Simulation summary

crystal	space group	functional	remark	formation energy [eV per atom]
HfTi2NbSi8	Pm	r2SCAN	-	-0.51
W6PtAl	Pm-3	revPBE	doubtful: it includes the strain energy of another functional's geometry	-0.03
FeMn2CSn	P4/mmm	SevenNet-0 (machine-learned potential)	-	-0.06
SnZnO2	P3m1	PBEsol	-	-1.17